compound, symmetry, case, functional, result
La4AsPBr4, C2/m, -, r2SCAN+D3(BJ), density of states within about 0.4 eV of the Fermi level 0.328 states/eV per atom; highest zone-centre vibration of the computed cell 270.4 cm⁻¹; energy of mixing from La2PBr2 and La2AsBr2 in the P-3m1 structure 0.816 meV/atom
Ir2Pd3, C2/m, -, LAK, density of states within about 0.4 eV of the Fermi level 1.186 states/eV per atom
N2Te3O, Cc, -, rVV10, density of states within about 0.4 eV of the Fermi level 0.239 states/eV per atom; shear modulus (Hill average) 9.15 GPa; Young's modulus (Hill average) 24.57 GPa; Poisson's ratio (Hill average) 0.343
TaW2N3, R32, -, WC, density of states within about 0.4 eV of the Fermi level 0.459 states/eV per atom
RuTiAl, I4mm, -, DFT-HSE06, density of states within about 0.4 eV of the Fermi level 0.252 states/eV per atom; spin polarisation near the Fermi level 60.95 %; highest zone-centre vibration of the computed cell 401.3 cm⁻¹; largest spin moment on one atom 0.702 μB; energy of mixing from RuAl2 and RuTi2 in the I4/mmm structure -11.63 meV/atom
CdPbGeO4, Pmc21, +1.6% biaxial strain in the (100) plane, LAK, density of states within about 0.4 eV of the Fermi level 0.104 states/eV per atom
Ta3WN4, P-6m2, -, DFT-PBEsol, density of states within about 0.4 eV of the Fermi level 0.298 states/eV per atom; shear modulus (Hill average) 227.3 GPa; Young's modulus (Hill average) 567.1 GPa; elastic constant C11 670.6 GPa; elastic constant C12 211.1 GPa; elastic constant C13 199.8 GPa
Au2NiAg3In2, C222, -, DFT-PBEsol, density of states within about 0.4 eV of the Fermi level 0.403 states/eV per atom; highest zone-centre vibration of the computed cell 184.2 cm⁻¹; energy of mixing from AuAg2In and AuNi2In in the I-4m2 structure 33.81 meV/atom
Sc4Ga5Si3, Cm, -, DFT-PBEsol, density of states within about 0.4 eV of the Fermi level 0.560 states/eV per atom; highest zone-centre vibration of the computed cell 326.5 cm⁻¹
PtPdCoNi, Imma, -, DFT-PBEsol, density of states within about 0.4 eV of the Fermi level 1.351 states/eV per atom; spin polarisation near the Fermi level -60.79 %; shear modulus (Hill average) 101.5 GPa; Young's modulus (Hill average) 265.6 GPa; highest zone-centre vibration of the computed cell 268.7 cm⁻¹; largest spin moment on one atom 1.930 μB
Pt5Ge, P-1, -, HSE12s, density of states within about 0.4 eV of the Fermi level 0.562 states/eV per atom
NbSi2, P21/m, -, DFT-PBEsol, density of states within about 0.4 eV of the Fermi level 0.402 states/eV per atom
Ta2Pd3Ru3Si4, I4/mmm, -, OFR2, density of states within about 0.4 eV of the Fermi level 0.643 states/eV per atom
PtAuCuIn, F222, -, DFT-PBEsol, density of states within about 0.4 eV of the Fermi level 0.310 states/eV per atom
ordered Ta0.75Nb0.25S2, R-3m, -, r2SCAN+D3(BJ), density of states within about 0.4 eV of the Fermi level 0.456 states/eV per atom
Sn3InO, Pm-3m, -, DFT (LDA), density of states within about 0.4 eV of the Fermi level 0.351 states/eV per atom